{"formula": "PaO", "sg": "No. 225", "xc": "DFT-r2SCAN", "largest local moment [Bohr magnetons]": 0.35, "spontaneous magnetization [T]": 0.20, "abs((N_↑ − N_↓)/(N_↑ + N_↓)) at EF [%]": 74, "min(E_non-FM) − EFM [meV per magnetic atom]": 19}
{"formula": "NiBN", "sg": "No. 160", "xc": "DFT-r2SCAN", "largest local moment [Bohr magnetons]": 0.94, "spontaneous magnetization [T]": 0.36, "abs((N_↑ − N_↓)/(N_↑ + N_↓)) at EF [%]": 69, "min(E_non-FM) − EFM [meV per magnetic atom]": 0.0}
{"formula": "VTcF6", "sg": "No. 225", "xc": "r²SCAN+U", "largest local moment [Bohr magnetons]": 2.09, "spontaneous magnetization [T]": 0.00, "min(E_non-FM) − EFM [meV per magnetic atom]": -234}
{"formula": "fresnoite-type Ba2VSi2O8", "xc": "r²SCAN+U", "remark": "the magnetic order is undecided", "largest local moment [Bohr magnetons]": 0.72, "spontaneous magnetization [T]": 0.00, "min(E_non-FM) − EFM [meV per magnetic atom]": 0.0}
{"formula": "TiOI", "sg": "Pmmn", "xc": "r²SCAN+rVV10", "remark": "the magnetic order is undecided", "largest local moment [Bohr magnetons]": 0.69, "spontaneous magnetization [T]": 0.18, "abs((N_↑ − N_↓)/(N_↑ + N_↓)) at EF [%]": 100, "min(E_non-FM) − EFM [meV per magnetic atom]": 1}
{"formula": "NaEuTi2O6", "sg": "Cm", "xc": "DFT-r2SCAN", "largest local moment [Bohr magnetons]": 6.00, "spontaneous magnetization [T]": 0.00}
{"formula": "CrF3·H2O", "sg": "No. 63", "xc": "DFT-PBE", "largest local moment [Bohr magnetons]": 2.33, "spontaneous magnetization [T]": 0.45, "min(E_non-FM) − EFM [meV per magnetic atom]": 0.0}
{"formula": "La3EuO4Cl4", "sg": "No. 99", "xc": "r²SCAN+D3", "largest local moment [Bohr magnetons]": 5.98, "spontaneous magnetization [T]": 0.31, "min(E_non-FM) − EFM [meV per magnetic atom]": 0.0}
{"formula": "MnFe2O4", "sg": "C2/m", "xc": "r²SCAN+U", "remark": "the magnetic order is undecided", "largest local moment [Bohr magnetons]": 4.17, "spontaneous magnetization [T]": 0.38, "min(E_non-FM) − EFM [meV per magnetic atom]": -215.9, "measured": "MnFe2O4 (spinel, Fd-3m): ordered moment 4.6 μB (for Mn, 4.2 K, tetrahedral A site, neutron diffraction), saturation magnetisation 0.515 T (290 K)"}
{"formula": "GdCBr", "sg": "No. 12", "xc": "r²SCAN+rVV10", "largest local moment [Bohr magnetons]": 6.90, "spontaneous magnetization [T]": 0.00, "abs((N_↑ − N_↓)/(N_↑ + N_↓)) at EF [%]": 0.0, "min(E_non-FM) − EFM [meV per magnetic atom]": -12}
{"formula": "AgNiF6", "sg": "No. 2", "xc": "r²SCAN+U", "largest local moment [Bohr magnetons]": 0.97, "spontaneous magnetization [T]": 0.00, "min(E_non-FM) − EFM [meV per magnetic atom]": -7.3}
{"formula": "Cs4Sb2Br3Cl9", "sg": "No. 160", "xc": "HSEsol", "largest local moment [Bohr magnetons]": 0.19, "spontaneous magnetization [T]": 0.02}